Simulation summary

Calculations on tetragonal ZnZr₃Ti₂ (P4/mmm) with PET-OMat-S (machine-learned potential) yield a compression modulus of 90 GPa.
With DFT (PBEsol), we obtain for tetragonal BaPtZn₂Sn (I4mm) a compression modulus of 70 GPa.
Calculations on monoclinic Sr₄CdHgP₂As₂ (Pm) with MACE-MPA-0 (machine-learned potential) yield a compression modulus of 34 GPa.
Calculations on Ca3Al (P-6m2) with BEEF-vdW yield a compression modulus of 20 GPa.
With PET-OMAD-S (machine-learned potential), we obtain for tetragonal CaCu₂In (P4/mmm) a compression modulus of 60 GPa.
With PET-OMat-S (machine-learned potential), we obtain for trigonal TaZrVN₃ (P3) a compression modulus of 243 GPa.
Calculations on Mo3Sb (Pm-3n) with DFT (PBEsol) yield a compression modulus of 240 GPa.
Calculations on cubic BaRaCaWO₆ (F4̄3m) with DFT (PBEsol) yield a compression modulus of 123 GPa.
Calculations on MgCd4Se3Te2 (R3m) with PET-MAD-S 1.6 (machine-learned potential) yield a compression modulus of 43 GPa.
With DFT (PBEsol), we obtain for orthorhombic ScMgAl (Imma) a compression modulus of 67 GPa.
With MACE-MPA-0 (machine-learned potential), we obtain for monoclinic Cs₂HOCl (P2₁/m) a compression modulus of 12 GPa.
Calculations on rhombohedral La₂ZnAl₃ (R3̄m) with DFT-LDA yield a compression modulus of 73 GPa.
Calculations on rhombohedral lithium zinc nitride (R3m) with PET-OMat-S (machine-learned potential) yield a compression modulus of 48 GPa.
With MACE-MPA-0 (machine-learned potential), we obtain for tetragonal LaRh₂Si₂P (I4/mmm) a compression modulus of 101 GPa.
With MACE-MPA-0 (machine-learned potential), we obtain for Pb2HgSnSe4 (P2/m) a compression modulus of 46 GPa.
Calculations on orthorhombic V₂TaNbC₄ (Pmm2) with MACE-MPA-0 (machine-learned potential) yield a compression modulus of 317 GPa.
Calculations on triclinic SrPtSe₆ (P1̄) with DFT (PBEsol) yield a compression modulus of 25 GPa.
With PET-OMAD-S (machine-learned potential), we obtain for orthorhombic YCu₄Ga (Cmmm) a compression modulus of 111 GPa.
With PET-OMat-S (machine-learned potential), we obtain for tetragonal Cd₃Zn₂Te₅ (I4̄m2) a compression modulus of 37 GPa.
Calculations on rhombohedral RbReCl₆ (R3̄) with DFT (PBEsol) yield a compression modulus of 11 GPa.
With HSE06 hybrid DFT, we obtain for trigonal VMoAs₂ (P3̄m1) a compression modulus of 189 GPa.
Calculations on cubic ZnCdGa₄O₈ (F4̄3m) with GFN1-xTB (tight binding) yield a compression modulus of 87 GPa.
Calculations on orthorhombic Ge₃Pb₂C₃ (Fmm2) with MACE-MPA-0 (machine-learned potential) yield a compression modulus of 83 GPa.
With SevenNet-0 (machine-learned potential), we obtain for tetragonal CaTi₂Cu₃ (P4/mmm) a compression modulus of 84 GPa.